Computed values

With HSE06, we obtain for C6H8FeKN3O10 in P2/c a computed band-gap energy of 1.56 eV.

With r2SCAN+rVV10, we obtain for La4GeP2S in P2/m an average interband ε₂ between 800 and 2500 nm of 14.

Calculations on CoRh2Se2 in Ibam with r2SCAN yield a cobalt electric field gradient (Vzz) of 4.74 ×10²¹ V/m², a quadrupole asymmetry parameter for cobalt of 0.75, a size of the Co NMR quadrupolar coupling CQ of 48.1 MHz, a position of the highest-frequency peak in the cobalt NQR spectrum of 9.69 MHz, a rhodium electric field gradient (Vzz) of 5.68 ×10²¹ V/m² and a quadrupole asymmetry parameter for rhodium of 0.60.

With r2SCAN, we obtain for NpCm2O6 in P-3m1 a volume per atom of 13.6 Å3/atom.

With r2SCAN+rVV10, we obtain for C16H16ClN3O4 in P-1 an effective mass of electrons of 49.00 m_e.

Calculations on GdNiBC in P4/nmm with r2SCAN yield a gadolinium electric field gradient (Vzz) of 8.55 ×10²¹ V/m², a quadrupole asymmetry parameter for gadolinium of 0.00, a size of the Gd NMR quadrupolar coupling CQ of 262 MHz, a position of the highest-frequency peak in the gadolinium NQR spectrum of 131 MHz, a nickel electric field gradient (Vzz) of 2.80 ×10²¹ V/m² and a quadrupole asymmetry parameter for nickel of 0.00.

Calculations on TlSrMnBr6 in P-3 with r2SCAN+U+rVV10 yield an enthalpy of formation of -1.38 eV atom⁻¹.

With r2SCAN, we obtain for Ba8Ge2Si in C2/m a pressure derivative of the band gap of -28.2 meV/GPa, a computed volume deformation potential of the band gap aV of 0.46 eV, a computed dE_g^dir/d ln V of 0.17 eV, a relative change in magnetic moment per unit volumetric strain, (dM/M)/(dV/V) of 0.51 and a modulus of hydrostatic compression of 16.4 GPa.

With r2SCAN+rVV10, we obtain for Co3RhTe8 in C2/m a computed E_gap with SO coupling of 0.00 eV.

Calculations on BaSr2IrO6 in P2_1/c with r2SCAN yield a volume per atom of 15.6 Å3/atom.

With r2SCAN+U, we obtain for rubidium vanadyl phosphate (RbVO(PO4)) in P2_12_12_1 an elastic stiffness constant C44 of 24.5 GPa, an elastic stiffness constant C55 of 20.8 GPa and an elastic stiffness constant C66 of 21.1 GPa.

Calculations on AgZn14Al in Amm2 with r2SCAN (remark: metallic, and in good metals electrons carry most of the heat) yield a K/G of 2.10, a speed of longitudinal sound waves of 3.95 km/s, a shear sound velocity of 2.13 km/s, a Debye velocity of 2.38 km/s, a Debye temperature TD of 288 K and a theoretical minimum κL of 0.76 W/(m K).

Calculations on Mg4RhPd2 in Cmmm with r2SCAN yield an imaginary part of the interband dielectric function at 3 eV of 7.6 and an imaginary part of the interband dielectric function at 5 eV of 3.4.

Calculations on BaZn(SO4)2 in P-3 with HSE06 yield a computed direct gap Eg^dir of 7.66 eV and a computed E_gap with SO coupling of 7.35 eV.

Calculations on Ca5Pd2Ag in I4/mcm with r2SCAN yield a Pd 4d electron count per atom (filled states) of 9.7, an occupied Pd 4d band center relative to the Fermi level of -2.99 eV, an Ag 4d electron count per atom (filled states) of 9.9 and an occupied Ag 4d band center relative to the Fermi level of -4.88 eV.

With r2SCAN, we obtain for SrCaMo2O8 in I-4m2 a K0 of 72 GPa.

With r2SCAN+rVV10 shifted to the HSE06 gap, we obtain for Fr2RbTaPo4 in I-42m an ordinary-ray index of refraction at a wavelength of 589 nm of 2.90 and a n (E ∥ c, λ = 589 nm) of 2.91.

Calculations on YIr2Si2 in P4/nmm with r2SCAN yield an Y 4d contribution to N(EF) in states per eV per Y atom of 0.64, an Ir 5d contribution to N(EF) in states per eV per Ir atom of 0.35 and a Si 3p contribution to N(EF) in states per eV per Si atom of 0.31.

With r2SCAN+rVV10, we obtain for ZrGeTeSe3 in Cmc2_1 a size of the Ge NMR quadrupolar coupling CQ of 60.2 MHz, a position of the highest-frequency peak in the germanium NQR spectrum of 10.0 MHz, a tellurium electric field gradient (Vzz) of 64.0 ×10²¹ V/m² and a quadrupole asymmetry parameter for tellurium of 0.02.

Calculations on ZnPtO3 in R-3 with r2SCAN yield an elastic stiffness constant C11 of 317 GPa, an elastic stiffness constant C12 of 157 GPa, an elastic stiffness constant C13 of 137 GPa, an elastic stiffness constant C33 of 200 GPa, an elastic stiffness constant C44 of 29.9 GPa and an elastic stiffness constant C14 of 13.3 GPa.

With r2SCAN, we obtain for Ni4Al3Si in P4/mmm a Ni 3d electron count per atom (filled states) of 9.0, an occupied Ni 3d band center relative to the Fermi level of -2.61 eV, an Al 3p electron count per atom (filled states) of 2.4, an occupied Al 3p band center relative to the Fermi level of -4.71 eV, a Si 3p electron count per atom (filled states) of 3.0 and an occupied Si 3p band center relative to the Fermi level of -5.66 eV.

Calculations on Zr2Ru5B2P in P4/mbm with r2SCAN yield a volume-specific absorption cross-section σ_abs/V of a small sphere in H₂O (400–700 nm) of 7.5 μm²/μm³ and a volume-specific absorption cross-section σ_abs/V of a small sphere in H₂O (700–1350 nm) of 2.9 μm²/μm³.

Calculations on Pd3VTe4 in R3m with r2SCAN+rVV10 yield a lightness in the CIE L*a*b* color space of 70, a colour parameter a* of 2, a color parameter b* of -1 and a chroma C* of 3.

With r2SCAN+rVV10 shifted to the HSE06 gap, we obtain for Rb6O2Se in P31m an ordinary-ray index of refraction at a wavelength of 589 nm of 1.92 and a n (E ∥ c, λ = 589 nm) of 1.97.